Computed values

diffusion Monte Carlo on cohesion (with LDA's fixed nodes, against r2SCAN) gives KClO2 (Cmcm, no. 63) a change in cohesive energy on going from DFT to diffusion QMC of -0.15 eV/atom.